Simulation summary

alpha-quartz SiO2, vacant silicon site (VSi), M_tot = 1 μ_B at q = -1, M_tot = 0 μ_B at q = -2, metastable state at q = -2 / hybrid DFT (HSE06) (remark: one charge is never the lowest (negative U); one vibration describes it poorly; such barriers missed their lab check, and real ones can be far lower) / classical barrier to electron trapping by the defect in charge state -1, from configuration-coordinate curves 1.02 eV / Marcus-theory energy barrier to electron capture, initial charge -1 0.81 eV / Marcus barrier for valence-band hole capture by the -2 charge state 1.50 eV
wurtzite AlN (P63mc), vacancy of Al, net spin 2 μB at charge +1 and 3 μB at charge 0 / hybrid DFT (HSE06) (remark: may be a broken-symmetry spin state; such barriers missed their lab check, and real ones can be far lower) / classical thermal barrier for hole capture from the 1D configuration-coordinate model, starting charge state 0 0.17 eV / Marcus barrier for valence-band hole capture by the 0 charge state 0.17 eV
monoclinic HfO2 (P2_1/c), gold replacing hafnium (AuHf), spin state with total moment 0 μB for defect charge -1 and 1 μB for defect charge -2 / HISS (remark: such barriers missed their lab check, and real ones can be far lower) / classical barrier to electron trapping by the defect in charge state -1, from configuration-coordinate curves 0.21 eV / Marcus-theory energy barrier to electron capture, initial charge -1 0.20 eV
4H-SiC (P6_3mc), vacant carbon site (VC), k configuration on the C sublattice, M(q = -1) = 1 μ_B, M(q = -2) = 0 μ_B / hybrid DFT (HSE06) (remark: one charge is never the lowest (negative U); this level is far from its measurements; such barriers missed their lab check, and real ones can be far lower) / classical barrier to electron trapping by the defect in charge state -1, from configuration-coordinate curves 0.04 eV / Marcus-theory energy barrier to electron capture, initial charge -1 0.02 eV / Marcus barrier for valence-band hole capture by the -2 charge state 1.61 eV
wurtzite ZnO (P6_3mc), vacant oxygen site (VO), spin state with total moment 0 μB for defect charge +2 and 1 μB for defect charge +1 / hybrid DFT (HSE06) (remark: one charge is never the lowest (negative U); such barriers missed their lab check, and real ones can be far lower) / classical thermal barrier for hole capture from the 1D configuration-coordinate model, starting charge state +1 0.11 eV
β-Si3N4 (P63/m), Ge on Si's site next to a vacancy of N, on the N site with 3 Si neighbours at a mean 1.74 Å, net spin 0 μB at charge -1 and 1 μB at charge -2, in a metastable form at charge -1 / DFT (r2SCAN) (remark: from an extrapolated curve; such barriers missed their lab check, and real ones can be far lower) / classical barrier to electron trapping by the defect in charge state -1, from configuration-coordinate curves 0.00 eV
monoclinic Ga2O3, platinum replacing gallium (PtGa), Ga site type: 6 × O at mean 2.00 Å, spin polarization 1 μB at q = 0 and 0 μB at q = -1 / DD-r2SCAN (remark: a lower electronic state was found; such barriers missed their lab check, and real ones can be far lower) / classical barrier to electron trapping by the defect in charge state 0, from configuration-coordinate curves 0.12 eV / Marcus-theory energy barrier to electron capture, initial charge 0 0.11 eV
hexagonal La2O3 (P-3m1), Zn on La's site, net spin 2 μB at charge +1 and 1 μB at charge 0 / HISS (remark: the same atoms are lower as another defect; the host also self-traps holes; from an extrapolated curve; such barriers missed their lab check, and real ones can be far lower) / classical thermal barrier for hole capture from the 1D configuration-coordinate model, starting charge state 0 0.00 eV
ZB GaAs, vacant gallium site (VGa), spin state with total moment 2 μB for defect charge -1 and 1 μB for defect charge -2 / DD-r2SCAN (remark: from an extrapolated curve; such barriers missed their lab check, and real ones can be far lower) / classical barrier to electron trapping by the defect in charge state -1, from configuration-coordinate curves 0.50 eV / Marcus-theory energy barrier to electron capture, initial charge -1 0.80 eV / classical thermal barrier for hole capture from the 1D configuration-coordinate model, starting charge state -2 0.44 eV / Marcus barrier for valence-band hole capture by the -2 charge state 0.25 eV
hexagonal GaN, boron replacing gallium adjacent to a vacant gallium site (BGa–VGa), M_tot = 3 μ_B at q = 0, M_tot = 2 μ_B at q = -1, metastable state at q = -1 / HISS (remark: the spin is unsure; from an extrapolated curve; such barriers missed their lab check, and real ones can be far lower) / classical barrier to electron trapping by the defect in charge state 0, from configuration-coordinate curves 0.73 eV / classical thermal barrier for hole capture from the 1D configuration-coordinate model, starting charge state -1 0.61 eV
monoclinic ZrO2, tellurium replacing oxygen (TeO), on O bonded to 4 Zr at 2.21 Å on average, magnetization 1 μB per cell at charge +5 and 0 μB per cell at charge +4, not the lowest-energy form at charge +5 / DD-r2SCAN (remark: it has rearranged away from the named sites; one charge is never the lowest (negative U); an unsure charge correction; the host also self-traps holes; such barriers missed their lab check, and real ones can be far lower) / classical thermal barrier for hole capture from the 1D configuration-coordinate model, starting charge state +4 0.03 eV / Marcus barrier for valence-band hole capture by the +4 charge state 0.01 eV
corundum (Al2O3), phosphorus replacing oxygen (PO), spin state with total moment 0 μB for defect charge +1 and 1 μB for defect charge 0 / DD-r2SCAN (remark: a lower electronic state was found; one vibration describes it poorly; such barriers missed their lab check, and real ones can be far lower) / classical barrier to electron trapping by the defect in charge state +1, from configuration-coordinate curves 1.02 eV / Marcus-theory energy barrier to electron capture, initial charge +1 0.69 eV
InGaZnO4 (P2/m), phosphorus replacing oxygen (PO), ordered cation arrangement, O site bonded to 3 In and 1 Zn at 2.12 Å on average, net magnetization 1 μB (q = +4), 0 μB (q = +3) / DFT (r2SCAN) (remark: it has rearranged away from the named sites; one charge is never the lowest (negative U); an unsure charge correction; one vibration describes it poorly; such barriers missed their lab check, and real ones can be far lower) / classical thermal barrier for hole capture from the 1D configuration-coordinate model, starting charge state +3 0.02 eV
sinoite (Si2N2O), zinc replacing silicon (ZnSi), M_tot = 3 μ_B at q = +1, M_tot = 2 μ_B at q = 0, metastable state at q = 0 / DFT (r2SCAN) (remark: the spin is unsure; from an extrapolated curve; such barriers missed their lab check, and real ones can be far lower) / classical thermal barrier for hole capture from the 1D configuration-coordinate model, starting charge state 0 0.12 eV / Marcus barrier for valence-band hole capture by the 0 charge state 0.12 eV
diamond cubic Si (Fd-3m), Mg on Si's site, net spin 1 μB at charge -1 and 0 μB at charge -2 / DD-r2SCAN (remark: the carrier changes its orbital on the way; such barriers missed their lab check, and real ones can be far lower) / classical barrier to electron trapping by the defect in charge state -1, from configuration-coordinate curves 0.08 eV / Marcus-theory energy barrier to electron capture, initial charge -1 0.09 eV / Marcus barrier for valence-band hole capture by the -2 charge state 0.73 eV
alpha-Ge, substitutional tantalum (TaGe), spin state with total moment 1 μB for defect charge 0 and 2 μB for defect charge -1 / hybrid DFT (HSE06) (remark: such barriers missed their lab check, and real ones can be far lower) / classical barrier to electron trapping by the defect in charge state 0, from configuration-coordinate curves 1.48 eV / Marcus-theory energy barrier to electron capture, initial charge 0 1.45 eV / Marcus barrier for valence-band hole capture by the -1 charge state 0.72 eV
bixbyite In2O3, sulfur replacing oxygen (SO), spin state with total moment 0 μB for defect charge +6 and 1 μB for defect charge +5 / hybrid DFT (HSE06) (remark: it has rearranged away from the named sites; the same atoms are lower as another defect; a lower electronic state was found; one charge is never the lowest (negative U); an unsure charge correction; one vibration describes it poorly; the host also self-traps holes; such barriers missed their lab check, and real ones can be far lower) / classical thermal barrier for hole capture from the 1D configuration-coordinate model, starting charge state +5 0.58 eV
zinc-blende InP, oxygen replacing phosphorus (OP), spin state with total moment 0 μB for defect charge +1 and 1 μB for defect charge 0 / DD-r2SCAN (remark: such barriers missed their lab check, and real ones can be far lower) / classical barrier to electron trapping by the defect in charge state +1, from configuration-coordinate curves 0.08 eV / Marcus-theory energy barrier to electron capture, initial charge +1 0.08 eV / Marcus barrier for valence-band hole capture by the 0 charge state 2.26 eV
hafnon (HfSiO4), vacant silicon site (VSi), M_tot = 1 μ_B at q = -3, M_tot = 0 μ_B at q = -4, metastable state at q = -3 / DFT (r2SCAN) (remark: one charge is never the lowest (negative U); an unsure charge correction; from an extrapolated curve; such barriers missed their lab check, and real ones can be far lower) / classical thermal barrier for hole capture from the 1D configuration-coordinate model, starting charge state -4 0.63 eV